Simulation summary

Task: estimate the r2SCAN+rVV10 with PBEsol's Born charges and ε∞ result for Si-doped SrTiO3 perovskite (1 Si replacing Ti per 8 f.u.) (stress-free, space group R-3, pseudocubic axes a ≤ b ≤ c, single domain at 0 K and fixed strain) (remark: this method missed its lab check; functionals disagree over twofold along one direction; omits the quantum motion that keeps real SrTiO3 non-polar).
Answer: minimum eigenvalue of the total (electronic + ionic) dielectric tensor 331, middle eigenvalue of the static dielectric tensor 331 and ε_static (largest eigenvalue) 350

Task: estimate the DFT-PBEsol result for Hf-doped SrTiO3 perovskite (4 Hf replacing Ti per 8 f.u.) (one quasi-random cell, stress-free, space group Cc, pseudocubic axes a ≤ b ≤ c, single domain at 0 K and fixed strain) (remark: the same calculation in r2SCAN+rVV10 missed its lab check; the cell is polar, so this may be a frozen ferroelectric's response; omits the quantum motion that keeps real SrTiO3 non-polar).
Answer: minimum eigenvalue of the total (electronic + ionic) dielectric tensor 45.7, middle eigenvalue of the static dielectric tensor 55.8 and ε_static (largest eigenvalue) 77.8

Task: estimate the r2SCAN+rVV10 with PBEsol's Born charges and ε∞ result for rutile-phase TiO2 containing 1 Pb in place of Ti and 1 vacant O site per 8 formula units (lowest arrangement found, stress-free, space group Cm, the ideal rutile cell's axes a ≤ b, single domain at 0 K and fixed strain) (remark: this method missed its lab check; the rutile cell is partly reconstructed; the cell is polar, so this may be a frozen ferroelectric's response; undoped rutile TiO2 comes out much too soft).
Answer: minimum eigenvalue of the total (electronic + ionic) dielectric tensor 47.8, middle eigenvalue of the static dielectric tensor 53.3 and ε_static (largest eigenvalue) 60.1

Q: What does DFT-PBEsol give for TiO2 in the rutile structure with Ge occupying 1 of the Ti sites in 8 formula units ((101) film clamped to the lattice of SnO2, space group P1, the ideal rutile cell's axes, single domain at 0 K and fixed strain) (remark: the same calculation in r2SCAN+rVV10 missed its lab check; the cell is polar, so this may be a frozen ferroelectric's response; undoped rutile TiO2 comes out much too soft)?
A: The minimum eigenvalue of the total (electronic + ionic) dielectric tensor is 40.3, the middle eigenvalue of the static dielectric tensor is 49.0 and the ε_static (largest eigenvalue) is 78.5.

Q: What does DFT-PBEsol give for anatase TiO2 with 2 In for Ti and 2 interstitial Li in 8 formula units (lowest arrangement found, stress-free, space group P1, the ideal anatase cell's axes a ≤ b, single domain at 0 K and fixed strain) (remark: the same calculation in r2SCAN+rVV10 missed its lab check)?
A: The minimum eigenvalue of the total (electronic + ionic) dielectric tensor is 17.3, the middle eigenvalue of the static dielectric tensor is 27.1 and the ε_static (largest eigenvalue) is 39.2.

Q: What does r2SCAN+rVV10 with PBEsol's Born charges and ε∞ give for Y-doped anatase TiO2 with 2 Y substituting for Ti and 1 oxygen vacancy per 12 formula units (lowest arrangement found, stress-free, space group P1, the ideal anatase cell's axes a ≤ b, single domain at 0 K and fixed strain) (remark: this method missed its lab check; the cell is polar, so this may be a frozen ferroelectric's response)?
A: The minimum eigenvalue of the total (electronic + ionic) dielectric tensor is 20.9, the middle eigenvalue of the static dielectric tensor is 30.6 and the ε_static (largest eigenvalue) is 47.6.

Task: estimate the DFT (LDA) result for perovskite NaTaO3 (stress-free, space group Pnma, pseudocubic axes a ≤ b ≤ c, single domain at 0 K and fixed strain) (remark: the same calculation in r2SCAN+rVV10 missed its lab check; the soft mode is very sensitive to the pseudopotentials).
Answer: minimum eigenvalue of the total (electronic + ionic) dielectric tensor 97.6, middle eigenvalue of the static dielectric tensor 116 and ε_static (largest eigenvalue) 122

Task: estimate the DFT-PBEsol result for rutile TiO2 with 2 La for Ti and 1 O vacancy in 8 formula units (lowest arrangement found, (110) film at -2% biaxial strain, space group P1, the ideal rutile cell's axes a ≤ b, single domain at 0 K and fixed strain) (remark: the same calculation in r2SCAN+rVV10 missed its lab check; the rutile cell is probably only metastable; the rutile cell is partly reconstructed; for one orientation of the dopants; undoped rutile TiO2 comes out much too soft).
Answer: minimum eigenvalue of the total (electronic + ionic) dielectric tensor 13.5, middle eigenvalue of the static dielectric tensor 28.5 and ε_static (largest eigenvalue) 32.0

Q: What does DFT-PBEsol give for a (110) superlattice of perovskite SrTiO3 and BaTiO3 (2 and 2 cation planes in turn, stress-free, space group Pc, pseudocubic axes a ≤ b, single domain at 0 K and fixed strain) (remark: the same calculation in r2SCAN+rVV10 missed its lab check; the cell is polar, so this may be a frozen ferroelectric's response; omits the quantum motion that keeps real SrTiO3 non-polar)?
A: The minimum eigenvalue of the total (electronic + ionic) dielectric tensor is 61.2, the middle eigenvalue of the static dielectric tensor is 109 and the ε_static (largest eigenvalue) is 166.

Q: What does DFT-PBEsol give for TiO2 in the rutile structure with Zr occupying 1 of the Ti sites in 8 formula units ((110) film at -2% biaxial strain, space group Imm2, the ideal rutile cell's axes a ≤ b, single domain at 0 K and fixed strain) (remark: the same calculation in r2SCAN+rVV10 missed its lab check; for one orientation of the dopants; undoped rutile TiO2 comes out much too soft)?
A: The minimum eigenvalue of the total (electronic + ionic) dielectric tensor is 106, the middle eigenvalue of the static dielectric tensor is 121 and the ε_static (largest eigenvalue) is 136.

Task: estimate the DFT (LDA) result for rutile-type TiO2 with 1 Al and 1 Ta substituted on the Ti sublattice per 8-formula-unit cell (lowest arrangement found, (101) film clamped to the lattice of MoO2, space group P1, the ideal rutile cell's axes, single domain at 0 K and fixed strain) (remark: the same calculation in r2SCAN+rVV10 missed its lab check; for one orientation of the dopants; undoped rutile TiO2 comes out much too soft).
Answer: minimum eigenvalue of the total (electronic + ionic) dielectric tensor 81.7, middle eigenvalue of the static dielectric tensor 107 and ε_static (largest eigenvalue) 170

Task: estimate the DFT (LDA) result for Zr-doped SrTiO3 perovskite (1 Zr replacing Ti per 4 f.u.) ((110) film at -2% biaxial strain, space group P1, pseudocubic axes a ≤ b, single domain at 0 K and fixed strain) (remark: the same calculation in r2SCAN+rVV10 missed its lab check; for one orientation of the dopants; the cell is polar, so this may be a frozen ferroelectric's response; omits the quantum motion that keeps real SrTiO3 non-polar).
Answer: minimum eigenvalue of the total (electronic + ionic) dielectric tensor 90.8, middle eigenvalue of the static dielectric tensor 125 and ε_static (largest eigenvalue) 229

Q: What does DFT-PBEsol give for anatase TiO2 with 2 In for Ti and 2 Cl for O in 8 formula units (lowest arrangement found, stress-free, space group Cm, the ideal anatase cell's axes a ≤ b, single domain at 0 K and fixed strain) (remark: the same calculation in r2SCAN+rVV10 missed its lab check; the anatase cell is probably only metastable)?
A: The minimum eigenvalue of the total (electronic + ionic) dielectric tensor is 12.1, the middle eigenvalue of the static dielectric tensor is 18.1 and the ε_static (largest eigenvalue) is 19.6.

Q: What does r2SCAN+rVV10 with PBEsol's Born charges and ε∞ give for perovskite SrTiO3 ((111) film at -1% biaxial strain, space group C2/c, pseudocubic axes a ≤ b ≤ c, single domain at 0 K and fixed strain) (remark: this method missed its lab check; a very soft mode makes the permittivity uncertain normal to the film; functionals disagree over twofold along one direction; functionals disagree on whether it's polar; the soft mode is very sensitive to the pseudopotentials; its symmetry isn't settled; omits the quantum motion that keeps real SrTiO3 non-polar)?
A: The minimum eigenvalue of the total (electronic + ionic) dielectric tensor is 447, the middle eigenvalue of the static dielectric tensor is 560 and the ε_static (largest eigenvalue) is 1330.

Task: estimate the DFT (LDA) result for rutile-phase TiO2 with 1 magnesium substituted for titanium and 1 interstitial magnesium for every 16 formula units (lowest arrangement found, stress-free, space group Cm, the ideal rutile cell's axes a ≤ b, single domain at 0 K and fixed strain) (remark: the same calculation in r2SCAN+rVV10 missed its lab check; the rutile cell can't hold a distortion that may lower it; undoped rutile TiO2 comes out much too soft).
Answer: minimum eigenvalue of the total (electronic + ionic) dielectric tensor 50.2, middle eigenvalue of the static dielectric tensor 73.0 and ε_static (largest eigenvalue) 85.9

Task: estimate the r2SCAN+rVV10 with PBEsol's Born charges and ε∞ result for perovskite SrTiO3 with 1 La for Sr and 1 Al for Ti in 4 formula units (lowest arrangement found, (111) film clamped to the lattice of SrRuO3, space group P1, pseudocubic axes a ≤ b ≤ c, single domain at 0 K and fixed strain) (remark: this method missed its lab check; functionals disagree on how polar it is; for one orientation of the dopants; the cell is polar, so this may be a frozen ferroelectric's response; omits the quantum motion that keeps real SrTiO3 non-polar).
Answer: minimum eigenvalue of the total (electronic + ionic) dielectric tensor 75.0, middle eigenvalue of the static dielectric tensor 130 and ε_static (largest eigenvalue) 296

Q: What does r2SCAN+rVV10 with PBEsol's Born charges and ε∞ give for perovskite SrTiO3 with 1 La and 1 Li both substituting for Sr per 4 formula units (lowest arrangement found, stress-free, space group Cm, pseudocubic axes a ≤ b ≤ c, single domain at 0 K and fixed strain) (remark: this method missed its lab check; the cell is polar, so this may be a frozen ferroelectric's response; omits the quantum motion that keeps real SrTiO3 non-polar)?
A: The minimum eigenvalue of the total (electronic + ionic) dielectric tensor is 33.9, the middle eigenvalue of the static dielectric tensor is 57.1 and the ε_static (largest eigenvalue) is 80.2.

Q: What does DFT (LDA) give for rutile-phase TiO2 containing 2 Ga in place of Ti and 1 vacant O site per 16 formula units (lowest arrangement found, stress-free, space group Cm, the ideal rutile cell's axes a ≤ b, single domain at 0 K and fixed strain) (remark: the same calculation in r2SCAN+rVV10 missed its lab check; functionals disagree on how polar it is; the cell is polar, so this may be a frozen ferroelectric's response; undoped rutile TiO2 comes out much too soft)?
A: The minimum eigenvalue of the total (electronic + ionic) dielectric tensor is 81.0, the middle eigenvalue of the static dielectric tensor is 143 and the ε_static (largest eigenvalue) is 348.

Task: estimate the DFT (LDA) result for Ruddlesden-Popper-type Ca2TiO4 ((001) film at 0% biaxial strain, space group Pbca, the ideal Ruddlesden-Popper cell's axes a ≤ b, single domain at 0 K and fixed strain) (remark: the same calculation in r2SCAN+rVV10 missed its lab check).
Answer: minimum eigenvalue of the total (electronic + ionic) dielectric tensor 17.5, middle eigenvalue of the static dielectric tensor 58.0 and ε_static (largest eigenvalue) 68.7

Q: What does r2SCAN+rVV10 with PBEsol's Born charges and ε∞ give for a (001) SrTiO3/SrSnO3 perovskite SL (1 and 1 cation planes in turn, stress-free, space group P1, pseudocubic axes a ≤ b, single domain at 0 K and fixed strain) (remark: this method missed its lab check; functionals disagree on how polar it is; the cell is polar, so this may be a frozen ferroelectric's response; its symmetry isn't settled; omits the quantum motion that keeps real SrTiO3 non-polar)?
A: The minimum eigenvalue of the total (electronic + ionic) dielectric tensor is 26.5, the middle eigenvalue of the static dielectric tensor is 70.4 and the ε_static (largest eigenvalue) is 113.

Task: estimate the DFT-PBEsol result for Zn-doped anatase TiO2 with 1 Zn substituting for Ti and 1 oxygen vacancy per 8 formula units (lowest arrangement found, stress-free, space group Cm, the ideal anatase cell's axes a ≤ b, single domain at 0 K and fixed strain) (remark: the same calculation in r2SCAN+rVV10 missed its lab check; the cell is polar, so this may be a frozen ferroelectric's response).
Answer: minimum eigenvalue of the total (electronic + ionic) dielectric tensor 23.4, middle eigenvalue of the static dielectric tensor 39.2 and ε_static (largest eigenvalue) 60.3

Task: estimate the DFT-PBEsol result for rutile TiO2 with 1 Sc for Ti and 1 Sb for Ti in 8 formula units (lowest arrangement found, stress-free, space group C2/m, the ideal rutile cell's axes a ≤ b, single domain at 0 K and fixed strain) (remark: the same calculation in r2SCAN+rVV10 missed its lab check; undoped rutile TiO2 comes out much too soft).
Answer: minimum eigenvalue of the total (electronic + ionic) dielectric tensor 43.9, middle eigenvalue of the static dielectric tensor 105 and ε_static (largest eigenvalue) 264

Task: estimate the DFT-PBEsol result for rutile-type TiO2 with 1 Al and 1 P substituted on the Ti sublattice per 16-formula-unit cell (lowest arrangement found, stress-free, space group P1, the ideal rutile cell's axes a ≤ b, single domain at 0 K and fixed strain) (remark: the same calculation in r2SCAN+rVV10 missed its lab check; the rutile cell can't hold a distortion that may lower it; the cell is polar, so this may be a frozen ferroelectric's response; undoped rutile TiO2 comes out much too soft).
Answer: minimum eigenvalue of the total (electronic + ionic) dielectric tensor 112, middle eigenvalue of the static dielectric tensor 133 and ε_static (largest eigenvalue) 222

Task: estimate the DFT-PBEsol result for (B, F) co-doped anatase TiO2 (1 B_Ti + 1 F_O in 8 f.u.) (lowest arrangement found, stress-free, space group P1, the ideal anatase cell's axes a ≤ b, single domain at 0 K and fixed strain) (remark: the same calculation in r2SCAN+rVV10 missed its lab check; the cell is polar, so this may be a frozen ferroelectric's response).
Answer: minimum eigenvalue of the total (electronic + ionic) dielectric tensor 25.4, middle eigenvalue of the static dielectric tensor 39.7 and ε_static (largest eigenvalue) 52.3

Q: What does r2SCAN+rVV10 with PBEsol's Born charges and ε∞ give for Lu/F co-substituted rutile TiO2 (1 Ti-site Lu and 1 O-site F per 8 f.u.) (lowest arrangement found, stress-free, space group Imm2, the ideal rutile cell's axes a ≤ b, single domain at 0 K and fixed strain) (remark: this method missed its lab check; undoped rutile TiO2 comes out much too soft)?
A: The minimum eigenvalue of the total (electronic + ionic) dielectric tensor is 67.4, the middle eigenvalue of the static dielectric tensor is 81.7 and the ε_static (largest eigenvalue) is 122.

Q: What does DFT (LDA) give for (K, Ta) co-doped Ruddlesden-Popper Sr3Ti2O7 (2 K on Sr sites and 2 Ta on Ti sites per 2 formula units) (lowest arrangement found, stress-free, space group C2, the ideal Ruddlesden-Popper cell's axes a ≤ b, single domain at 0 K and fixed strain) (remark: the same calculation in r2SCAN+rVV10 missed its lab check; a very soft mode makes the permittivity uncertain along one axis)?
A: The minimum eigenvalue of the total (electronic + ionic) dielectric tensor is 14.8, the middle eigenvalue of the static dielectric tensor is 90.8 and the ε_static (largest eigenvalue) is 99.4.

Task: estimate the DFT-PBEsol result for rutile TiO2 with 1 Ba for Ti and 2 Ta for Ti in 8 formula units (lowest arrangement found, stress-free, space group Cm, the ideal rutile cell's axes a ≤ b, single domain at 0 K and fixed strain) (remark: the same calculation in r2SCAN+rVV10 missed its lab check; the rutile cell is probably only metastable; the rutile cell is partly reconstructed; undoped rutile TiO2 comes out much too soft).
Answer: minimum eigenvalue of the total (electronic + ionic) dielectric tensor 10.3, middle eigenvalue of the static dielectric tensor 27.9 and ε_static (largest eigenvalue) 40.0

Q: What does r2SCAN+rVV10 with PBEsol's Born charges and ε∞ give for rutile-type TiO2 with 2 Ga and 2 Sb substituted on the Ti sublattice per 8-formula-unit cell (lowest arrangement found, stress-free, space group Cmmm, the ideal rutile cell's axes a ≤ b, single domain at 0 K and fixed strain) (remark: this method missed its lab check; undoped rutile TiO2 comes out much too soft)?
A: The minimum eigenvalue of the total (electronic + ionic) dielectric tensor is 20.9, the middle eigenvalue of the static dielectric tensor is 29.3 and the ε_static (largest eigenvalue) is 82.8.

Q: What does DFT (LDA) give for perovskite BaTiO3 ((001) film at +2% biaxial strain, space group Amm2, pseudocubic axes a ≤ b, single domain at 0 K and fixed strain) (remark: the same calculation in r2SCAN+rVV10 missed its lab check; the cell is polar, so this may be a frozen ferroelectric's response)?
A: The minimum eigenvalue of the total (electronic + ionic) dielectric tensor is 26.3, the middle eigenvalue of the static dielectric tensor is 43.6 and the ε_static (largest eigenvalue) is 108.

Task: estimate the r2SCAN+rVV10 with PBEsol's Born charges and ε∞ result for SrHfO3 perovskite with 2 Nb on Hf sites and 1 strontium vacancy per 8 f.u. (lowest arrangement found, stress-free, space group P1, pseudocubic axes a ≤ b ≤ c, single domain at 0 K and fixed strain) (remark: this method missed its lab check; the cell is polar, so this may be a frozen ferroelectric's response).
Answer: minimum eigenvalue of the total (electronic + ionic) dielectric tensor 35.8, middle eigenvalue of the static dielectric tensor 41.2 and ε_static (largest eigenvalue) 47.8

Task: estimate the r2SCAN+rVV10 with PBEsol's Born charges and ε∞ result for rutile-phase TiO2 containing 2 Al in place of Ti and 1 vacant O site per 8 formula units (lowest arrangement found, (101) film clamped to the lattice of SnO2, space group P1, the ideal rutile cell's axes, single domain at 0 K and fixed strain) (remark: this method missed its lab check; the cell is polar, so this may be a frozen ferroelectric's response; undoped rutile TiO2 comes out much too soft).
Answer: minimum eigenvalue of the total (electronic + ionic) dielectric tensor 17.5, middle eigenvalue of the static dielectric tensor 45.1 and ε_static (largest eigenvalue) 126

Task: estimate the DFT-PBEsol result for a cell of 16 MgO formula units in the NaCl structure with 4 Sr substituting for Mg (one quasi-random cell, stress-free, space group Cm, pseudocubic axes a ≤ b ≤ c, single domain at 0 K and fixed strain) (remark: the same calculation in r2SCAN+rVV10 missed its lab check; a very soft mode makes the permittivity uncertain along one axis; the cell is polar, so this may be a frozen ferroelectric's response; its symmetry isn't settled; r2SCAN+rVV10 misses the rise in permittivity seen in real (Be,Mg)O films).
Answer: minimum eigenvalue of the total (electronic + ionic) dielectric tensor 23.5, middle eigenvalue of the static dielectric tensor 43.6 and ε_static (largest eigenvalue) 301